PBE predicts that Cs₂AgBi (Cmcm) has a heat of formation of -0.34 eV per atom.
MACE-MPA-0 (machine-learned potential) gives orthorhombic KCNS a heat of formation of -0.50 eV per atom. Experiment gives it a formation enthalpy of -0.5187 eV/atom (298 K).
r²SCAN predicts that a N dopant on an O site (next to 1 W) in WMoO₆ (P4mm) (16.7% N-doped) has a net μ_spin per cell of 1 μ_B and a maximum site-projected spin moment of 0.490 μ_B.
MACE-MPA-0+D3(BJ) (machine-learned potential) predicts that a neutral Te-on-Se antisite in Ga₄Te₃Se (P3m1) (32-atom cell, μi = μi(pure element)) has a ΔEf of 0.43 eV.
PET-OMat-S+D3(BJ) (machine-learned potential) predicts that a Sb dopant on a Si site in caesium hexafluorosilicate (Fm3̄m) (on 1 of 4 sublattice sites) has an energy of substitution of 5.45 eV.
optB88-vdW predicts that the Si₂CGe (100) surface (P4̄m2) (5.2 Å slab) (remark: doubtful) has a work function φ of 4.73 eV.
PBE+D3(BJ) predicts that a neutral Ti vacancy in β-TiCl3 (P63/mcm) (24-atom cell) (remark: doubtful: the average over energy may be far from the value at the Fermi level itself, and can even change the other way) has a DOS within ~0.4 eV of EF of 0.108 states/eV per atom.
PBEsol gives the Pb₄SnTe₅ (112̄0) surface (R3̄m) (4.5 Å slab) an E_surf of 0.26 J/m2.
PBEsol predicts that the Cd₅S₂SeTe₂ (112̄0) surface (R3m) (8.7 Å slab) has a theoretical E_gap of 1.39 eV.
PBE gives the silver chromium diselenide (112̄0) surface (R3m) (7.5 Å slab) an E_surf of 0.45 J/m2.
HSE06@PBE gives the Zn₂SeTe (112̄0) surface (R3m) (8.3 Å slab) an electron affinity χ of 3.32 eV.
PBEsol predicts that the B2 AuMg (110) surface (13.8 Å slab) has a DOS within ~0.2 eV of EF of 0.312 states/eV per atom.